Calculated properties

Task: estimate the r²SCAN+rVV10 result for a parallel bilayer of CdI2-type ZnCl2 on PtS2 sliding from AbC AbC to AbC BcA stacking (sites lettered from the bottom, anions in capitals, strained to a common lattice) (remark: not checked against measurements; rough, as the fitted sliding curve is poor).
Answer: sliding barrier (out of AbC BcA stacking) 13.87 meV per unit cell, sliding barrier per area (out of AbC BcA stacking) 1.288 meV/Å² and sliding barrier (out of AbC AbC stacking) 11.49 meV per unit cell

Q: What does r²SCAN+rVV10 give for a MgCl2 layer stacked antiparallel on GaS and sliding from the AbbA BaC to the AbbA CbA configuration (sites lettered from the bottom, anions in capitals, strained to a common lattice) (remark: not checked against measurements)?
A: The sliding barrier (out of AbbA BaC stacking) is 11.31 meV per unit cell, the sliding barrier per area (out of AbbA BaC stacking) is 1.014 meV/Å² and the sliding barrier (out of AbbA CbA stacking) is 9.80 meV per unit cell.